Calculated properties

Q: What does LAK with a full core hole on r²SCAN geometries give for an O atom (of a hydroxyl; neighbours Ga at 1.90 Å (which has 4 O), In at 2.27 Å (6 O), In at 2.35 Å (6 O); H at 0.972 Å; 0.97 Å from the defect) at interstitial H (charge +1; as a hydroxyl; nearest metals Ga at 2.3 Å, In at 2.6 Å, Ga at 2.7 Å, In at 2.9 Å and In at 2.9 Å) in amorphous indium gallium oxide with an atomic In:Ga ratio of 1:5 (broadening of 1 eV, energy axis shifted so the ZnO peak matches experiment) (remark: such values missed their lab check; a learned potential made the glass)?
A: The onset of the O K-edge absorption (where the cross-section reaches 0.25 Mb) is 534.05 eV, the centroid of the O K-edge absorption (over 528 to 548 eV) is 539.57 eV, the peak energy of the O K-edge absorption (1st of 3 peaks) is 535.6 eV, the peak energy of the O K-edge absorption (2nd of 3 peaks) is 541.3 eV and the peak energy of the O K-edge absorption (3rd of 3 peaks) is 546.0 eV.

Q: What does ωB97M-V/SMD//B3LYP-D4 give for hydrolysis of the Ga–As bond in the GaAs cluster model Ga(OH)2(H2O)-AsH2 by H2O in aqueous solution (hydrolytic cleavage in neat water with 3 additional explicit waters) (remark: this method missed its lab check; includes the metal's uptake of water; the metal may hold too few waters)?
A: The electronic energy of the second transition state relative to the separated reactants (Ga-As breaks) is -28.8 kJ/mol.

Q: What does PBEsol ΔSCF on HSE06 geometries give for a Si atom (bonded to 1 F at 1.64 Å and 4 O at 1.68 to 1.74 Å; bonded to the added F; 2.4 Å into the amorphous SiO2 from the interface at the Si face (0001) of 4H-SiC) at a regular C-C bond with added F (charge -1; 0.2 Å into the 4H-SiC from the interface at the Si face (0001) of 4H-SiC) in a stack of atomistic model 4 of SiO2 on the basal planes of 4H-SiC (remark: atoms' shifts narrowly missed their lab check; one small model of the interface; the passivant doesn't stay bonded at the defect; the frozen core made Si's shifts 12% too large in test molecules; includes this model's interface dipole)?
A: The core-level Si 2p binding-energy shift (relative to the mean line inside the 4H-SiC without the defect) is 1.55 eV, the initial-state part of the Si 2p shift (relative to the mean line inside the 4H-SiC without the defect) is 0.26 eV and the final-state (screening) part of the Si 2p shift (relative to the mean line inside the 4H-SiC without the defect) is 1.29 eV.

Task: estimate the rev-vdW-DF2 result for the reaction AlH(Me-amd)* → Al(Me-amd)* + H* on Al-terminated Ni2Al3(10-11) (Me-amd: N,N'-dimethylacetamidinate) (remark: this method puts whole depositions too far uphill).
Answer: reaction energy (each species adsorbed separately) 0.17 eV

Q: What does r²SCAN on HSE06 geometries give for a calcium atom occupying a hafnium lattice site complexed with a nitrogen atom occupying an oxygen lattice site (Ca_Hf–N_O) in monoclinic HfO2 (charge +1, spin 1, on the O site with 3 Hf at a mean 2.08 Å, about C1 symmetry, nucleus: O with 1 N at 1.26 Å, 2 Hf at 2.30 to 2.36 Å and 1 Ca at 2.43 Å, 1.26 Å from the atom with the most spin) (remark: in a test radical the isotropic part was over 25% off the all-electron value)?
A: The isotropic ¹⁷O hyperfine coupling a is -31.5 MHz and the axial ¹⁷O hyperfine coupling b (A∥ = a + 2b) is 20.3 MHz.

Task: estimate the rev-vdW-DF2 result for the dissociation of adsorbed CH3CH(CH3)OH into CH3CH(CH3)O* and H* on Ru(0001) bearing 1.3 hexafluoroacetylacetonate per nm² (1.59 nm² cell, hfac: hexafluoroacetylacetonate) (remark: the barrier may be too high, as the path starts above the reactants' lowest state).
Answer: O-H distance in the transition state (breaking bond) 1.43 Å, magnitude of the transition state's imaginary frequency (rigid slab) 1169 cm-1, net Bader charge on the adsorbate in the transition state -0.22 e and zero-point correction to the forward barrier -0.28 eV

Q: What does ωB97M-V/SMD//B3LYP-D4 with 12 explicit outer waters give for [Fe(C6H5N3)2(H2O)4]3+ (solvent: water) (octahedral, sextet, ligand bound by 2 ring N, protonated at ring N ×2; ligand, in any protonation state: benzotriazole)?
A: The total intrinsic atomic orbital charge on the outer waters is 0.83 e.

Q: What does binary-encounter-Bethe (BEB) theory on G0W0 levels//ωB97X-D3(BJ) give for gaseous SiFClBr2 (name: dibromochlorofluorosilane) (remark: this method missed its lab check)?
A: The peak total electron-impact ionization cross section is 14.5 Å².

Q: What does HSE06 give for Sc on Al's site in a stack of amorphous Al2O3 between Mo(110) electrodes with 6.2 more O per nm² (2.4 Å from the electrode's outer plane at interface 1, at a site bonded to 5 O, 8.9×10¹³ per cm²) (remark: one site in one model)?
A: The number of Bader electrons that the electrode gains from the defect is 0.05 and the Bader charge of the Sc atom is 2.07 e.

Q: What does r²SCAN with HSE06 band edges give for a bismuth atom occupying a tantalum lattice site (Bi_Ta) in Ta3N5 (No. 63) (Wyckoff 4c, CN = 6 (N), d_avg = 2.08 Å) (remark: spin-orbit coupling matters here, and is left out)?
A: The transition level above valence band (+4/0) is 0.48 eV, the transition level below conduction band (+4/0) is 1.79 eV, the transition level above valence band (0/-2) is 1.33 eV and the transition level below conduction band (0/-2) is 0.94 eV.

Q: What does PBEsol on r²SCAN+rVV10 geometries give for a free-standing (111) slab of nonpolar orthorhombic (Pbcn) Hf0.5Zr0.5O2 with 5 cation layers (indexed using lattice parameters 4.9, 5.7 and 5.2 Å, Hf planes alternating with Zr planes, 2 exchange(s) of type O → 2 F per 48 Å² on each of the two surfaces) (remark: not checked against measurements; the bare film is only metastable)?
A: The energy change from the bare film (per O replaced by 2 F, taking up HF and giving off H2O, negative if favorable) is -2.291 eV.

Task: estimate the r²SCAN ΔSCF on r²SCAN+rVV10 geometries result for a C atom (bonded to 3 H and Si; one of 3 alike) of intact adsorbed SiMe3Cl on bare (100)-oriented copper surface (θ = 0.99 nm⁻²) (remark: not checked against measurements; the hole is probably overscreened in this small cell).
Answer: core-level C 1s binding-energy shift (relative to C bonded to 3 H and Si in gaseous SiMe3Cl, after adding the adsorbate-free surface's work function) -0.98 eV and final-state (screening) part of the C 1s shift (relative to C bonded to 3 H and Si in gaseous SiMe3Cl, after adding the adsorbate-free surface's work function) -1.86 eV

Task: estimate the G0W0@ωB97X-D3(BJ)//ωB97X-D3(BJ) result for gaseous GeMe3(OMe) (name: methoxytrimethylgermane).
Answer: binding energy of occupied level 1 (counted from the highest, with levels of like energy grouped) 9.8 eV, binding energy of occupied level 2 (counted from the highest, with levels of like energy grouped) 10.5 eV, binding energy of occupied level 3 (counted from the highest, with levels of like energy grouped) 11.2 eV, binding energy of occupied level 4 (counted from the highest, with levels of like energy grouped) 13.7 eV, binding energy of occupied level 5 (counted from the highest, with levels of like energy grouped) 13.9 eV and binding energy of occupied level 6 (counted from the highest, with levels of like energy grouped) 14.4 eV

Q: What does HSE06 on r²SCAN geometries give for an In atom (bonded to 6 O; 3.93 Å from the defect) at an O vacancy (charge +2; the missing O was bonded to 4 In; nearest metals In at 2.4 Å, In at 2.4 Å, In at 2.7 Å, In at 2.9 Å and Zn at 3.6 Å) in amorphous indium zinc oxide with an atomic In:Zn ratio of 2:1 (remark: such values missed their lab check, which had only other elements; a learned potential made the glass)?
A: The quadrupole coupling C_Q of ¹¹⁵In is -369 MHz.

Task: estimate the RPBE on r²SCAN geometries result for one impact of a neutral 25 eV Ar atom on (0001) surface of β-Si3N4 bearing 6.0 NH2 and 6.0 NH per nm², with 4.0 NH2 per nm² replaced by F (incident along the normal, aimed at a point 0.1 Å from the highest Si atom, on a line that passes 0.54 Å from H 0.8 Å above the top and 0.95 Å from N at the top, slab at 0 K, at the moment of the greatest force on the projectile) (remark: not checked against measurements; one trajectory, not a mean).
Answer: potential energy (relative to the slab at rest and the projectile far away) 15.68 eV

Task: estimate the HSE06 result for Re on Si's site in 4H-SiC (P63mc) (4H polytype, charge +2, spin 1/2, on the quasi-cubic site of Si, about C1 symmetry, nucleus: Si with 4 C at 1.87 to 1.92 Å, 3.17 Å from the atom with the most spin) (remark: the isotropic part lacks core polarization).
Answer: isotropic ²⁹Si hyperfine coupling a -43.1 MHz and axial ²⁹Si hyperfine coupling b (A∥ = a + 2b) -5.07 MHz

Task: estimate the r²SCAN+rVV10 on rev-vdW-DF2 geometries result for an ordered monolayer of the phosphonic acid C6H7O3P (R-PO(OH)2 → RPO3H* + H*, R = phenyl, H* on a surface anion) on pristine (110) surface of rutile SnO2 (remark: not checked against measurements; sensitive to the slab's thickness; a small difference, which magnifies errors; at one density or more, a proton has passed between the heads, so the equation gives their average form; at one density or more, protons moved, so the layer isn't quite the equation's product).
Answer: reaction energy per added molecule (on going from 2.33 to 3.11 per nm², negative if favourable) -2.4 eV

Q: What does LAK on r²SCAN geometries give for an O atom (bonded to 2 Ga and 1 Zn; 2.56 Å from the defect) at an O vacancy (charge +2; the missing O was bonded to 3 Ga; nearest metals Ga at 2.1 Å, Ga at 2.1 Å, Ga at 2.6 Å, Ga at 2.8 Å and Zn at 2.9 Å) in amorphous gallium zinc oxide with an atomic Ga:Zn ratio of 2:1 (remark: such values missed their lab check; a learned potential made the glass)?
A: The quadrupole coupling C_Q of ¹⁷O is 4.58 MHz.

Q: What does PBE0-D3(BJ)/SMD//B3LYP-D4 give for the aqueous cleavage of the Si-N bond of SiF3-N(SiH3)2 (a cluster model of silicon nitride) by HF2⁻ (2 further explicit waters, etchant at 1 mol/L, associative path) (remark: this method missed its lab check; ωB97M-V's Si-N barriers are far below those from measured etch rates)?
A: The Gibbs energy barrier at 25 °C (largest rise from the reactants or any minimum reached first) is 44.5 kJ/mol and the log10 of the Eyring rate per bond in s⁻¹ (25 °C, 1 mol/L of etchant) is 5.0.

Task: estimate the B3LYP-D4/C-PCM result for the third transition state in the aqueous cleavage of the Sn-O bond of SnF3-OSn(OH)3 (a cluster model of SnO2) by H2O2 (keeping its O-O bond) (3 further explicit waters, etchant at 1 mol/L, a path on which the metal first binds the new group; at this point: Sn-O breaks).
Answer: Sn-O distance (bond to the leaving group) 3.485 Å and magnitude of the imaginary frequency 59 cm-1

Q: What does r2SCAN give for an O atom (bonded to 2 Ga and 2 Zn; 3.73 Å from the defect) at an O vacancy (charge 0; the missing O was bonded to 1 In, 1 Ga and 2 Zn; nearest metals Zn at 1.6 Å, Zn at 1.7 Å, In at 2.2 Å, Ga at 2.4 Å and Zn at 2.8 Å) in amorphous In-Ga-Zn oxide (In:Ga:Zn = 1:3:6) (remark: not checked against measurements; a learned potential made the glass; with the core hole its sign may differ)?
A: The initial-state O 1s binding-energy shift (relative to its element's mean in the defect-free film) is 0.31 eV and the initial-state O 1s binding-energy shift (relative to the same atom without the defect) is -0.18 eV.

Task: estimate the rev-vdW-DF2 result for the band of the antisymmetric C-H stretch of CH2 bonded to C and O (the higher in wavenumber of 2 such; one mode per cell) at the reacting site after the step O-HfCl3* + glycol → O-HfCl2(OCH2CH2OH)* + HCl (earlier: HfCl4 binds at O-H and loses Cl as HCl) on hydroxylated (101) face of α-cristobalite SiO2 with 4.9 OH nm⁻² present as single silanols (A_cell = 1.6 nm²) (remark: such values missed their lab check in r2SCAN+rVV10; the product may have lower forms).
Answer: harmonic wavenumber 3011 cm-1

Q: What does PBEsol ΔSCF on r²SCAN+rVV10 geometries give for a surface Si atom (bonded to O and 2 Si, and to O of the adsorbate; 1.4 Å below the adsorbate-free surface's top heavy atom) beside reacted SOCl2 (split into Cl2S (with no bond to the surface) and O (on Si)) on silicon (100) surface (2×1) whose dimers each carry one hydrogen atom and one OH group, with all the groups on the same side of the row (θ = 0.85 nm⁻²) (remark: its lab check passed, but had no case like this; the surface is metastable, as it has a lower form; other products may be lower)?
A: The core-level Si 2p3/2 binding energy (from the vacuum level of the adsorbate-free surface, calibrated to one measured line) is 105.20 eV and the core-level Si 2p3/2 binding-energy shift (relative to the substrate's own line) is 1.49 eV.

Task: estimate the LAK on r²SCAN geometries result for an H atom (neighbours Zn at 1.64 Å (which has 3 O), In at 2.18 Å (5 O); nearest O at 2.56 and 2.60 Å) at interstitial H (charge -1; as H on metal; nearest metals Zn at 1.6 Å, In at 2.2 Å, Zn at 2.4 Å, Zn at 3.1 Å and In at 3.3 Å) in amorphous indium zinc oxide with an atomic In:Zn ratio of 1:2 (remark: such values missed their lab check, which had only other elements; a learned potential made the glass; usually not the lowest form at this charge).
Answer: quadrupole coupling C_Q of ²H 0.043 MHz and field-gradient asymmetry η 0.44

Task: estimate the TASK on r²SCAN+rVV10 geometries result for an orthorhombic (Pca2_1) ZrO2(111) ferroelectric capacitor with Ru(0001) electrodes at zero bias (6 cation planes thick, hcp Ru strained to fit the film, abrupt single-domain model, polarization counted from cubic fluorite, with 1/2 O removed and 1/2 N added for each outermost cation at its top interface, polarized toward the top interface) (remark: not checked against measurements).
Answer: out-of-plane electric field in the film (negative if it opposes the polarization) -1.2 MV/cm

Task: estimate the PBE0-D3(BJ)/SMD//B3LYP-D4 with no outer waters result for the aqueous conversion of [TiCl(OH)3(H2O)2]⁻ (distorted octahedral, doublet) to [TiCl(OH)3]⁻ (tetrahedral, doublet) (atom balance closed with H2O(liq)) (remark: not checked against measurements).
Answer: standard Gibbs energy change at 25 °C -9.1 kJ/mol

Q: What does PBEsol give for diffusion of the Mo_Ta-V_Ta complex in theta-TaN (No. 187) (path: the lowest for long-range travel within one plane) (remark: a rival form or path lies close; not checked against measurements)?
A: The lowest principal value of the saddle's elastic dipole less the ground state's orientation average (positive if it expands the crystal) is 3.1 eV, the middle principal value of the saddle's elastic dipole less the ground state's orientation average (positive if it expands the crystal) is 11.0 eV and the highest principal value of the saddle's elastic dipole less the ground state's orientation average (positive if it expands the crystal) is 17.0 eV.

Task: estimate the r²SCAN molecular dynamics result for one impact of a neutral 15 eV Ar atom on clean amorphous InGaZnO4 surface (θ = 0°, aim point 0.1 Å from the topmost In atom, impact parameters 1.69 Å to O at the top and 0.10 Å to In at 1.2 Å below the top, T = 0 K, depth positive below the host's topmost atom and negative above) (remark: one trajectory, not a mean; a learned potential made the glass).
Answer: distance from the projectile to its nearest atom (at 1.3 fs) 3.39 Å, distance from the projectile to its nearest atom (at 8.9 fs) 2.85 Å, distance from the projectile to its nearest atom (at 16.6 fs) 2.38 Å, distance from the projectile to its nearest atom (at 24.6 fs) 2.09 Å, distance from the projectile to its nearest atom (at 34.4 fs) 1.73 Å and distance from the projectile to its nearest atom (at 38.1 fs) 1.81 Å

Task: estimate the r2SCAN result for In2O3 (Ia-3) doped with tellurium to 9.5×10²⁰ cm⁻³ (3.12% of the indium sites) (periodic array of neutral dopants, site beside 6 O, at the undoped r2SCAN lattice, lowest competing form, site symmetry -3) (remark: not checked against measurements).
Answer: energy relative to the preferred form with site symmetry 3 0.13 eV, mean nearest-neighbor distance of Te 2.176 Å and displacement of Te from the lattice site 0.00 Å

Task: estimate the PBEsol + non-self-consistent spin-orbit coupling on rescaled r²SCAN geometries result for Al3Zr (No. 139) (ZrAl3 prototype, tI16) (remark: not checked against measurements).
Answer: bulk ballistic conductance per area at 300 K (along [1-1-1]) 0.315 ×10¹⁵ S/m²

Q: What does r²SCAN+rVV10 give for SiH3(NMe2) adsorbed on bare tetragonal SrTiO3(001), SrO-ended (molecular adsorption, coverage 0.83 nm⁻²) (remark: the real surface's reconstruction is left out)?
A: The shortest bond from adsorbate N to surface Sr is 2.84 Å, the shortest bond from adsorbate H to surface Sr is 2.44 Å, the shortest bond from adsorbate Si to surface O is 1.66 Å, the largest change in Si-H bond length on adsorption is 0.103 Å and the largest change in Si-N bond length on adsorption is 0.087 Å.

Q: What does RPBE//rev-vdW-DF2 give for the reaction HF* → F* + H* on Al/Cu-terminated η2-CuAl(001) (axes b < c < a) (remark: not checked against measurements)?
A: The reaction energy (each species adsorbed separately) is -1.69 eV.